First-principles data

crystal; space group; system; theory; density of states within about 0.2 eV of the Fermi level [states/eV per atom]
La2PTe; No. 160; (11-20) surface plane, film thickness 8.5 Å; PBEsol; 0.640